Calculated properties

C6H9N3S2 in P21, No. 4, P = 1 GPa / HSE06+D3(BJ) / computed smallest valence-to-conduction band gap at the same k-point 2.753 eV
C6H2B2Cl2O4 in P-1, No. 2 / HSE06+D3(BJ) / computed smallest valence-to-conduction band gap at the same k-point 4.628 eV
C20H12Br2N4O4 in Cc, No. 9 / HSE06+D3(BJ) / computed smallest valence-to-conduction band gap at the same k-point 2.296 eV
CsSrH3 in Pm-3m, -1% uniaxial strain along [001] / HSE06@PBE / computed smallest valence-to-conduction band gap at the same k-point 3.773 eV
lead bismuth tantalum oxide (Pb2BiTaO6) in Pmm2, No. 25 / HSEsol / computed smallest valence-to-conduction band gap at the same k-point 2.546 eV
mercury fluoride (HgF) in I4/mmm, No. 139, P = 1 GPa / evGW0@PBEsol / computed smallest valence-to-conduction band gap at the same k-point 4.099 eV
AlAu2GaSSe3 in P1, No. 1 / HSE06 / computed smallest valence-to-conduction band gap at the same k-point 2.570 eV
ordered GeSe0.5Te0.5, two-dimensional crystal, uniaxial strain of +3% parallel to the shortest primitive vector / evGW0@r²SCAN / computed smallest valence-to-conduction band gap at the same k-point 1.217 eV
Pb7S6Se2Sn in P2/m, No. 10 / HSE06 / computed smallest valence-to-conduction band gap at the same k-point 0.543 eV
C6H8N2O2 in P21/c, No. 14, P = 2 GPa / r²SCAN+rVV10 / computed smallest valence-to-conduction band gap at the same k-point 2.376 eV
Cs-Rb-Zn-Sn compound CsRb3Zn2Sn2 in Pm, No. 6 / HSE06 / computed smallest valence-to-conduction band gap at the same k-point 0.947 eV
Cs2Rb2HgSb2 in R-3m, -1% biaxial strain in the (0001) plane / RS-DDH / computed smallest valence-to-conduction band gap at the same k-point 1.770 eV
zirconium nickel sulfide (Zr2NiS4) in Cm, No. 8 / HSE06 / computed smallest valence-to-conduction band gap at the same k-point 0.791 eV
cadmium mercury zinc telluride (Cd2HgZn2Te5) in I-4m2, No. 119 / r²SCAN0 / computed smallest valence-to-conduction band gap at the same k-point 2.329 eV
TiSHCl in R3m, +1.6% biaxial strain in the (0001) plane / B1WC / computed smallest valence-to-conduction band gap at the same k-point 2.314 eV
strontium magnesium oxide (SrMg4O5) in C2/m, No. 12, +4.5% equibiaxial strain in (001), other strain components zero / HSE06 / computed smallest valence-to-conduction band gap at the same k-point 4.454 eV